Simulation summary

Compound  Case  Method  Remark  Result
H_i near the a-SiO2/1L-MoS2 interface  0.4 Å into monolayer MoS2 from interface 2, bonded to 1 O in charge state +1 and to 1 S in charge state -1  HSE06+D3(BJ)  one site in one model; this method missed its lab check  ε(+1/-1) − E_VBM (monolayer MoS2) 1.98 eV; ε(+1/-1) below the CBM of monolayer MoS2 0.14 eV; E(+1/-1) − EV, with EV of amorphous SiO2 4.75 eV; conduction band minimum of amorphous SiO2 minus the (+1/-1) charge transition level 2.72 eV
substitutional S on the O site near the interface of amorphous HfO2 on monolayer MoS2  a-HfO2 side, 1.4 Å from interface 2, site with 3 Hf nearest neighbors  HSE06+D3(BJ)  one site in one model; a metastable level; includes a wider rearrangement of the stack; this method missed its lab check  ε(+1/0) − E_VBM (monolayer MoS2) 0.79 eV; ε(+1/0) below the CBM of monolayer MoS2 1.33 eV; E(+1/0) − EV, with EV of amorphous HfO2 1.69 eV; conduction band minimum of amorphous HfO2 minus the (+1/0) charge transition level 3.86 eV
O vacancy near the interface of a-Al2O3 on ML MoS2  a-Al2O3 side, 5.3 Å from interface 2, site with 3 Al nearest neighbors  r²SCAN+rVV10  one site in one model; one charge is only metastable; the same calculation in HSE06 missed its lab check  ε(+1/0) − E_VBM (monolayer MoS2) 1.85 eV